First-principles data

Q: What does r2SCAN meta-GGA give for a neutral N vacancy (site 3 of 4) in WMo7N8 in Pmm2 (32-atom cell, from the pure elements)?
A: The formation energy is 1.5 eV.

Q: What does DFT-LDA give for a neutral Ru-on-Si antisite in Ti2RuNiSi2 in R-3m (24-atom cell, from the pure elements)?
A: The formation energy is 1.1 eV.

Task: estimate the PET-OMat-S (machine-learned potential) result for a neutral P-on-Hg antisite in K4HgP2 in R-3m (28-atom cell, from the pure elements).
Answer: formation energy 0.4 eV

Task: estimate the r2SCAN meta-GGA result for the neutral Ti vacancy in titanium orthosilicate (TiSiO4) in F-43m (24-atom simulation cell, with respect to the elemental phases) (remark: doubtful: it includes the strain energy of another functional's geometry).
Answer: formation energy 17.0 eV

Q: What does SevenNet-0 (machine-learned potential) give for the neutral S vacancy (site 2 of 2) in lithium hydrosulfide (LiHS) in Pmc21 (24-atom simulation cell, with respect to the elemental phases)?
A: The formation energy is 2.3 eV.

Task: estimate the MACE-MPA-0+D3(BJ) (machine-learned potential) result for a neutral Cu interstitial in In2AsSb in P3m1 (36-atom cell, from the pure elements).
Answer: formation energy 1.3 eV

Task: estimate the DFT (PBE) result for the neutral Mn vacancy in a sheet of Mn2PAsS6 (30-atom simulation cell, with respect to the elemental phases).
Answer: formation energy 1.1 eV

Task: estimate the DFT (PBE) result for the neutral P vacancy in ordered In0.5Ga0.5P0.5Sb0.5 in P3m1 (36-atom simulation cell, with respect to the elemental phases).
Answer: formation energy 0.5 eV

Q: What does r2SCAN+rVV10 give for a neutral Ti-on-Hf antisite in HfTiN in Cmmm (24-atom cell, from the pure elements) (remark: doubtful: it includes the strain energy of another functional's geometry)?
A: The formation energy is 0.2 eV.

Task: estimate the DFT (PBEsol) result for a neutral Ta-on-W antisite in TaWC in P3m1 (27-atom cell, from the pure elements).
Answer: formation energy -0.8 eV

Task: estimate the MACE-MPA-0 (machine-learned potential) result for a neutral O vacancy (next to 1 Nb) in perovskite-type RbNbO3 in Amm2 (30-atom cell, from the pure elements).
Answer: formation energy 4.4 eV

Q: What does SevenNet-0 (machine-learned potential) give for neutral antisite Ga on the P sublattice in ordered GaP0.5Sb0.5 in P3m1 (36-atom simulation cell, with respect to the elemental phases)?
A: The formation energy is 1.1 eV.